DFT results

- α-cristobalite SiO₂ (101) with silanol number αOH = 4.9 nm⁻² (single silanols), C atom (in C12H31GaN3; bonded to 3 H and C; C-C 1.53 Å; one of 5 alike) of reacted Ga(NEt2)3 (turned into C12H31GaN3 (with H from the slab, on O)), coverage 0.61 per nm²: r2SCAN ΔSCF on r2SCAN+rVV10 geometries (remark: not checked against measurements; other products may be lower) core-level C 1s binding-energy shift (relative to C bonded to 3 H and C in gaseous Ga(NEt2)3) 0.25 eV, initial-state part of the C 1s shift (relative to C bonded to 3 H and C in gaseous Ga(NEt2)3) 0.72 eV, final-state (screening) part of the C 1s shift (relative to C bonded to 3 H and C in gaseous Ga(NEt2)3) -0.47 eV
- bare α-Al2O3(0001), C atom (bonded to 2 H and O, and to O of the surface) of intact adsorbed HCHO, coverage 0.73 per nm²: PBEsol ΔSCF on r2SCAN+rVV10 geometries (remark: not checked against measurements) chemical shift of the carbon 1s binding energy relative to carbon bound to 2 H and O in HCHO vapour -2.37 eV
- amorphous HfO2 with 6.7 F per nm², C atom (bonded to 2 H, C and Zn, and to Hf of the surface) of intact adsorbed ZnEt2, coverage 0.84 per nm²: r2SCAN ΔSCF on r2SCAN+rVV10 geometries (remark: not checked against measurements; one small patch, and a learned potential made the glass; the surface is metastable, as it has a lower form; a bond of the surface opens) C 1s XPS binding-energy shift relative to C bonded to 2 H, C and Zn in gas-phase DEZn 0.03 eV, ΔEIS(C 1s) relative to C bonded to 2 H, C and Zn in ZnEt2 gas 1.27 eV, final-state (screening) part of the C 1s shift (relative to C bonded to 2 H, C and Zn in gaseous ZnEt2) -1.24 eV
- bare TiN(100), C atom (bonded to 2 H, N and C) of intact adsorbed HNEtMe, coverage 0.86 per nm²: PBEsol ΔSCF on r2SCAN+rVV10 geometries (remark: not checked against measurements; the hole is probably overscreened in this small cell) core-level C 1s binding-energy shift (relative to C bonded to 2 H, N and C in gaseous HNEtMe, after adding the adsorbate-free surface's work function) -1.31 eV
- pristine p(2×2)-reconstructed Si(100) with buckled dimers, C atom (in C4H12NSi; bonded to 2 H, N and C; one of 2 alike) of reacted SiH2(NEt2)2 (split into C4H12NSi (on Si) and C4H10N (on Si)), coverage 0.42 per nm²: PBEsol ΔSCF on r2SCAN+rVV10 geometries (remark: not checked against measurements; other products may be lower) C 1s core-electron binding-energy shift referenced to the C with 2 H, N and C neighbours in gas-phase bis(diethylamino)silane -0.11 eV
- bare (010) surface of NiSi (space group Pnma, b < a and b < c), C atom (bonded to 3 H and C) of intact adsorbed BuSH, coverage 0.89 per nm²: RPBE ΔSCF on r2SCAN+rVV10 geometries (remark: not checked against measurements; the thin slab distorts; the surface is metastable, as it has a lower form; at best metastable, as a reacted form is lower; the hole is probably overscreened in this small cell) core-level C 1s binding-energy shift (relative to C bonded to 3 H and C in gaseous BuSH, after adding the adsorbate-free surface's work function) -1.27 eV
- clean Ir(111), C atom (bonded to 2 C and Co, and to Ir of the surface) of intact adsorbed dicobalt hexacarbonyl tert-butylacetylene, coverage 0.63 per nm²: PBEsol ΔSCF on r2SCAN+rVV10 geometries (remark: not checked against measurements; partly dissociated, with a bond stretched by over 18%; at best metastable, as a reacted form is lower) core-level C 1s binding-energy shift (relative to C bonded to 2 C and 2 Co in gaseous CCTBA, after adding the adsorbate-free surface's work function) -1.01 eV
- Si₀.₅Ge₀.₅(100)(2×1) surface with one hydrogen atom bonded to each end of every dimer, C atom (in C6H18N3Zr; bonded to 3 H and N; one of 6 alike) of the adsorbed product of the step Si-H* + Zr(NMe2)4 → Si-Zr(NMe2)3* + HNMe2, coverage 0.82 per nm²: HSE06 ΔSCF on r2SCAN+rVV10 geometries (remark: not checked against measurements; one random arrangement of the alloy; the product may have lower forms) C 1s core-level shift (CLS) vs. gas-phase Zr(NMe2)4 C bonded to 3 H and N, mean of 8 alike atoms -0.03 eV
- (001)-oriented anatase TiO₂ after surface hydroxylation (4.7 × 10¹⁴ terminal OH groups/cm²), C atom (bonded to 3 H and Al; one of 3 alike) of intact adsorbed AlMe3, coverage 0.78 per nm²: PBEsol ΔSCF on r2SCAN+rVV10 geometries (remark: not checked against measurements; the real surface's full reconstruction is left out; at best metastable, as a reacted form is lower) C 1s core-electron binding energy shift (ΔCEBE) relative to C attached to 3 H and Al in an isolated Al(CH3)3 molecule -1.40 eV
- 4H-SiC, C–Ga complex (C_Si–Ga_Si), 4H polytype, charge -1, on the Si site with 4 C at 1.89 to 1.90 Å and the Si site with 4 C at 1.88 to 1.89 Å, atom: C with 4 C at 1.63 to 1.69 Å, part of the defect: HSE06 ΔSCF on r2SCAN geometries (remark: such values missed their lab check) C 1s XPS chemical shift vs. the mean of all carbon sites in the defect-free crystal 3.00 eV
- bare Pt(111), C atom (in C6H5CoO; bonded to O and Co, and to Pt of the surface) of the adsorbed product of the step CoCp(CO)2 → Co(C5H5)(CO)* + CO*, coverage 0.94 per nm²: RPBE ΔSCF on r2SCAN+rVV10 geometries (remark: not checked against measurements; not fully relaxed in its magnetic state; the product may have lower forms) vacuum-referenced C 1s binding-energy shift ΔEb (adsorbate-free work function φ added) from C attached to O and Co in gaseous (η⁵-C₅H₅)Co(CO)₂ -1.39 eV
- SiO2 on 4H-SiC(11-20), C atom (bonded to 3 Si at 1.77 to 1.79 Å; 2.1 Å from the defect's centre; 2.0 Å into the 4H-SiC from the interface) at a Si vacancy (charge -2; spin moment 2 μB; 3.8 Å into the 4H-SiC from the interface) in a stack: HSE06 ΔSCF (remark: atoms' shifts narrowly missed their lab check; one small model of the interface; the mean of any spin-split line) C 1s chemical shift relative to the same atom in the absence of the defect -2.71 eV
- clean Co(0001), C atom (bonded to 2 O and C) of intact adsorbed EtCOOH, coverage 1.19 per nm²: RPBE ΔSCF on r2SCAN+rVV10 geometries (remark: not checked against measurements) C 1s core-level shift vs. C bonded to 2 O and C in gaseous propanoic acid (adsorbate-free surface work function added) -2.63 eV
- clean (101̄0) surface of AlN, C atom (in C9H24HfN3; bonded to 3 H and N; C-N 1.45 Å; one of 2 alike) of reacted Hf(NEtMe)4 (split into C9H24HfN3 (on Al and N) and C3H8N (on Al)), coverage 0.59 per nm²: HSE06 ΔSCF on r2SCAN+rVV10 geometries (remark: not checked against measurements; other products may be lower) core-level C 1s binding-energy shift relative to C bonded to 3 H and N in gaseous Hf(NEtMe)4, a mean over 4 such atoms 0.12 eV
- clean Ru(0001), C atom (in C5H4; bonded to H and 2 C, and to Ru of the surface; C-C 1.47 to 1.48 Å, C-surface Ru 2.10 Å; one of 2 alike) of the adsorbed product of the step C5H5* → C5H4* + H* (earlier: Cp is adsorbed alone), coverage 0.99 per nm²: r2SCAN ΔSCF on r2SCAN+rVV10 geometries (remark: not checked against measurements; the product may have lower forms) core-level C 1s binding-energy shift (relative to C bonded to H and 2 C in gaseous CpH, C-C 1.35 to 1.46 Å, after adding the adsorbate-free surface's work function) -1.64 eV, initial-state part of the C 1s shift (relative to C bonded to H and 2 C in gaseous CpH, C-C 1.35 to 1.46 Å, after adding the adsorbate-free surface's work function) 1.55 eV, final-state (screening) part of the C 1s shift (relative to C bonded to H and 2 C in gaseous CpH, C-C 1.35 to 1.46 Å, after adding the adsorbate-free surface's work function) -3.19 eV
- clean Pd(111), C atom (bonded to 3 H and N; one of 8 alike) of intact adsorbed Hf(NMe2)4, coverage 0.95 per nm²: RPBE ΔSCF on r2SCAN+rVV10 geometries (remark: not checked against measurements) core-level C 1s binding-energy shift (relative to C bonded to 3 H and N in gaseous Hf(NMe2)4, a mean over 8 such atoms, after adding the adsorbate-free surface's work function) -0.98 eV
- a-Ta₂O₅ functionalized with OH at 4.7 groups/nm², C atom (in C4H13N2OTi; bonded to 3 H and N; C-N 1.47 Å; one of 2 alike) of the adsorbed product of the step O-Ti(NMe2)3* + H2O → O-Ti(NMe2)2(OH)* + HNMe2 (earlier: Ti(NMe2)4 binds at O-H and loses NMe2 as HNMe2), coverage 0.79 per nm²: HSE06 ΔSCF on r2SCAN+rVV10 geometries (remark: not checked against measurements; one small patch, and a learned potential made the glass; the surface is metastable, as it has a lower form; the product may have lower forms) carbon 1s core-level binding-energy shift relative to C bonded to 3 H and N in gaseous Ti[N(CH3)2]4, mean of 8 atoms of this kind -1.22 eV
- ZrO₂(1̄11) (monoclinic, clean surface), C atom (in C5HF6O2; bonded to 3 F and C; one of 2 alike) of reacted hexafluoroacetylacetone (enol) (split into C5HF6O2 (on Zr) and H (on O)), coverage 0.75 per nm²: PBEsol ΔSCF on r2SCAN+rVV10 geometries (remark: not checked against measurements; other products may be lower) core-level C 1s binding-energy shift relative to C bonded to 3 F and C in gaseous Hhfac, a mean over 2 such atoms -1.23 eV
- a-Si₃N₄ with 4.3 NH₂/nm² and 4.3 NH/nm², C atom (in a molecule with no bond to the surface; bonded to 3 H and O) of intact adsorbed MeOH, coverage 0.86 per nm²: r2SCAN ΔSCF on r2SCAN+rVV10 geometries (remark: not checked against measurements; one small patch, and a learned potential made the glass; the surface is metastable, as it has a lower form) C 1s core-level shift (CLS) with respect to carbon bonded to 3 H and one O in the free methanol molecule -1.88 eV, initial-state part of the C 1s shift (relative to C bonded to 3 H and O in gaseous MeOH) -0.48 eV, final-state (screening) part of the C 1s shift (relative to C bonded to 3 H and O in gaseous MeOH) -1.40 eV
- bare Rh(111), C atom (bonded to N and 3 C) of intact adsorbed tBuNH2, coverage 1.01 per nm²: r2SCAN ΔSCF on r2SCAN+rVV10 geometries (remark: not checked against measurements; the hole is probably overscreened in this small cell) core-level C 1s binding-energy shift (relative to C bonded to N and 3 C in gaseous tBuNH2, after adding the adsorbate-free surface's work function) -0.03 eV, final-state (screening) part of the C 1s shift (relative to C bonded to N and 3 C in gaseous tBuNH2, after adding the adsorbate-free surface's work function) -2.00 eV
- gaseous hexafluorobutadiene (C4F6), C atom (bonded to 2 C and F; one of 2 alike), isolated molecule: all-electron r2SCAN ΔSCF on r2SCAN+rVV10 geometries ΔEB(C 1s) relative to C bound to 4 H in CH₄(g) 3.19 eV
- hydroxylated wurtzite-phase ZnO(101̄0) carrying 3.0 terminal and 3.0 bridging OH with 3.0 co-adsorbed H₂O per nm², C atom (in C8H25HfN4; bonded to 3 H and N; one of 8 alike) of reacted Hf(NMe2)4 (turned into C8H25HfN4 (with H from the slab, on O)), coverage 0.75 per nm²: PBEsol ΔSCF on r2SCAN+rVV10 geometries (remark: not checked against measurements; other products may be lower) C 1s CLS referenced to C bonded to 3 H and N in free Hf(NMe2)4, average of 8 like atoms -0.66 eV
- bare C54-TiSi2(001), C atom (in C2H6N; bonded to 3 H and N; one of 2 alike) of reacted ZrCp(NMe2)3 (split into C9H17N2Zr (on Si and Ti) and C2H6N (on Ti)), coverage 0.64 per nm²: RPBE ΔSCF on r2SCAN+rVV10 geometries (remark: not checked against measurements; the thin slab distorts; the surface is metastable, as it has a lower form; other products may be lower) C 1s XPS chemical shift vs. C bonded to 3 H and N in gas-phase CpZr[N(CH3)2]3 (adsorbate-free surface work function added) -1.72 eV
- hydroxylated bixbyite Y₂O₃(111) substrate with 3.1 × 10¹⁴ bridging OH groups/cm², C atom (in C2H5O; bonded to 3 H and C) of reacted EtOH (split into C2H5O (on Y) and H (on O)), coverage 0.52 per nm²: PBEsol ΔSCF on r2SCAN+rVV10 geometries (remark: not checked against measurements; other products may be lower) ΔEB(C 1s) vs. CH3CH2OH(g) (C atom bonded to 3 H atoms and to C) -1.73 eV